- gaseous CoCl2(NHMe2): PBE0-D3(BJ) shortest Co-Cl distance, centre to ligand 2.146 Å, r_max(Co–Cl), central atom to ligand 2.156 Å, central-atom-to-ligand Co-N distance 2.064 Å, IAO atomic charge at the Co centre 1.17 e, QTAIM atomic charge q(Co) at the central atom 1.16 e
- gaseous [CoCl2]2: PBE0-D3(BJ) (remark: a ground state's spin is unsure) shortest Co-Cl distance, centre to ligand 2.101 Å, r_max(Co–Cl), central atom to ligand 2.276 Å, IAO atomic charge at the Co centre 1.17 e, QTAIM atomic charge q(Co) at the central atom 1.17 e, separation of the two central atoms 3.103 Å